First-principles data

SrTe2 (strontium telluride) [I4/mcm] by HSE06 with spin-orbit coupling -> inversion energy by HSE06 (negative if inverted) 1.99 eV, band gap by HSE06 with spin-orbit coupling 0.75 eV, topological band gap by HSE06 0.00 eV
ZnBeO2 (zinc beryllium oxide) [I-42d] by HSE06 with spin-orbit coupling -> inversion energy by HSE06 (negative if inverted) 4.55 eV, band gap by HSE06 with spin-orbit coupling 4.55 eV, topological band gap by HSE06 0.00 eV
BiGeTe3 [P-31m] by HSE06 with spin-orbit coupling -> inversion energy by HSE06 (negative if inverted) 0.14 eV, band gap by HSE06 with spin-orbit coupling 0.14 eV, topological band gap by HSE06 0.00 eV
half-Heusler SnPtZr by HSE06 with spin-orbit coupling -> inversion energy by HSE06 (negative if inverted) 2.29 eV, band gap by HSE06 with spin-orbit coupling 1.18 eV
SrInCl3 [Cmcm] by HSE06 with spin-orbit coupling -> inversion energy by HSE06 (negative if inverted) 4.37 eV, band gap by HSE06 with spin-orbit coupling 4.03 eV, topological band gap by HSE06 0.00 eV
Pb3S2I2 [C2/m] by HSE06 with spin-orbit coupling -> inversion energy by HSE06 (negative if inverted) 1.36 eV, band gap by HSE06 with spin-orbit coupling 1.34 eV, topological band gap by HSE06 0.00 eV
SnSe3 [P21/m] by HSE06 with spin-orbit coupling -> inversion energy by HSE06 (negative if inverted) 0.33 eV, band gap by HSE06 with spin-orbit coupling 0.00 eV, topological band gap by HSE06 0.00 eV
Sn2S (tin sulfide) [Cmcm] by HSE06 with spin-orbit coupling -> inversion energy by HSE06 (negative if inverted) 0.12 eV, band gap by HSE06 with spin-orbit coupling 0.00 eV, topological band gap by HSE06 0.00 eV
SrPt3O6 (strontium platinum oxide) [Cmmm] by HSE06 with spin-orbit coupling -> inversion energy by HSE06 (negative if inverted) 1.45 eV, band gap by HSE06 with spin-orbit coupling 0.89 eV
CsCl-type SrS by HSE06 with spin-orbit coupling -> inversion energy by HSE06 (negative if inverted) 2.85 eV, band gap by HSE06 with spin-orbit coupling 2.74 eV, topological band gap by HSE06 0.00 eV
K2AuP [Cmcm] by HSE06 with spin-orbit coupling -> inversion energy by HSE06 (negative if inverted) 1.42 eV, band gap by HSE06 with spin-orbit coupling 1.40 eV, topological band gap by HSE06 0.00 eV
beta-AuSe by HSE06 with spin-orbit coupling -> inversion energy by HSE06 (negative if inverted) 1.24 eV, band gap by HSE06 with spin-orbit coupling 0.00 eV, topological band gap by HSE06 0.00 eV
Pb3S2Br2 [C2/m] by HSE06 with spin-orbit coupling -> inversion energy by HSE06 (negative if inverted) 1.43 eV, band gap by HSE06 with spin-orbit coupling 1.43 eV, topological band gap by HSE06 0.00 eV
TlGeS [R-3m] by HSE06 with spin-orbit coupling -> inversion energy by HSE06 (negative if inverted) -0.14 eV
Au2S (gold sulfide) [Pn-3m] by HSE06 with spin-orbit coupling -> inversion energy by HSE06 (negative if inverted) 2.47 eV, band gap by HSE06 with spin-orbit coupling 2.47 eV, topological band gap by HSE06 0.00 eV
AsSeS [C2/m] by HSE06 with spin-orbit coupling -> inversion energy by HSE06 (negative if inverted) 1.12 eV, band gap by HSE06 with spin-orbit coupling 0.42 eV, topological band gap by HSE06 0.00 eV